Computed values

- reaction Ni(CH2CHCH2)(Cp)* → Ni(CH2CHCH2)* + (Cp)* on Si-terminated NiSi2(111) precovered with 15.6 Ni per nm², A = 1.15 nm²: harmonic transition-state theory on RPBE//rev-vdW-DF2 (remark: close to its periodic image, so may depend on the cell's size; may be too fast, as any rise to the separated fragments isn't counted) log10 k_fwd (s⁻¹) at 200 °C 13.0, log10 k_fwd (s⁻¹) at 300 °C 13.1, log10 k_fwd (s⁻¹) at 400 °C 13.1, log10 of the reactive sticking coefficient at 300 °C -1.9
- TiN (Fm-3m), randomly placed Ru atoms on Ti sites, 2.9 per 100 lattice sites, or 6% of the Ti sites: PBEsol typical Ru–Ru nearest-neighbor distance 4.53 angstrom, typical nearest-neighbor distance from Ru to Ti 2.86 angstrom, typical nearest-neighbor distance from Ru to N 2.12 angstrom, typical Ti–Ti nearest-neighbor distance 2.93 angstrom, typical nearest-neighbor distance from Ti to N 2.09 angstrom, typical N–N nearest-neighbor distance 2.95 angstrom
- amorphous Al3O3N, reaction Al-N + H2 → Al-H + H-N of one molecule with one Al-N bond, lowest found in a search over such bonds: PBE0-D3(BJ) on r2SCAN+rVV10 geometries (remark: the same calculation in r2SCAN+rVV10 missed its lab check on reaction energies; a learned potential made the glass; the search is unsure in glasses with a metal) Δ_rE relative to the infinitely separated molecule and glass, negative if exoergic -0.16 eV
- hydroxyl-terminated bixbyite In2O3(111) with 3.4 bridging OH groups per square nanometer, C atom (in C4H13N2Si; bonded to 3 H and N; one of 4 alike) of the adsorbed product of the step O-H* + SiH(NMe2)3 → O-SiH(NMe2)2* + HNMe2, adsorbed at an areal density of 0.56/nm²: r2SCAN ΔSCF on r2SCAN+rVV10 geometries (remark: its lab check passed, but had no case like this; the product may have lower forms) BE(C 1s) relative to E_vac of the surface prior to adsorption (single-line experimental calibration) 290.14 eV
- gaseous CoFCl(tmeda), name: chlorofluoro(tetramethylethylenediamine)cobalt: B2GP-PLYP-D3(BJ)//ωB97X-D3(BJ) (remark: not checked against measurements) vertical ionisation energy (VIE) 8.04 eV, adiabatic IP 7.70 eV
- cubic Y2O3 (Ia-3), Zr substitutional on Y neighboring a Zr substitutional on Y, charge -1, spin 1/2, on the Y site with 6 O at a mean 2.28 Å and the Y site with 6 O at a mean 2.28 Å, about C1 symmetry, nucleus: O with 1 Zr at 2.17 Å and 3 Y at 2.26 to 2.31 Å, 2.17 Å from the atom with the most spin: DD-PBE0 on HSE06 geometries ¹⁷O Fermi contact term -6.76 MHz, ¹⁷O dipolar hyperfine coupling T (A∥ = a_iso + 2T) -3.65 MHz, ¹⁷O quadrupole coupling constant -1.06 MHz, spin-up minus spin-down electron count in the atom's Voronoi cell 0.057 electrons
- the aqueous cleavage of the Ge-N bond of GeF3-NHGe(OH)3 (a cluster model of the oxidised surface of a nitride of Ge) by water, 3 further explicit waters, in pure water, an alternative to the lowest path found, associative path: r2SCAN-D4/SMD//B3LYP-D4 (remark: this method missed its lab check; rough, as a constrained structure stands in for a saddle) Gibbs free energy barrier at 25 °C (largest rise from the reactants or any preceding minimum) 41.2 kJ/mol
- the gas-phase protolysis MoH2(EtCp)2 + HI → MoH2(EtCp)I + EtCpH, EtCpH: 1-ethylcyclopentadiene: PW6B95-D3(BJ)//ωB97X-D3(BJ) (remark: the same calculation in ωB97M-V missed its lab check on activation energies) enthalpy of activation at 298 K (singlet pathway, from separated reactants) 167.4 kJ/mol